DFT results

crystal; space group; functional; remark; result
GaAlSb2; R3m; DFT-r2SCAN; -; bulk modulus B 54 GPa
hexagonal Cd2Ti; P6/mmm; DFT-PBEsol; without LO-TO splitting; top zone-centre optical mode 188 cm⁻¹
monoclinic Ca2S2SeSn; C2; DFT-PBEsol; -; "orientationally averaged electronic relative permittivity εr,∞ 9.724; static refractive index n(0) averaged over directions 3.118"
trigonal ordered Ge0.2Si0.8C; P3m1; DFT-PBEsol; -; "minimum optical phonon frequency ω_min at the Γ point (imaginary modes negative) 131.3 cm⁻¹; orientationally averaged electronic relative permittivity εr,∞ 7.303; lattice thermal conductivity at 300 K, averaged over x, y and z 213.7 W/m-K; 300 K lattice thermal conductivity (LTC) transverse to the c axis 264.2 W/m-K; average κL at 300 K (isotopically pure) 277.4 W/m-K; static refractive index n(0) averaged over directions 2.703"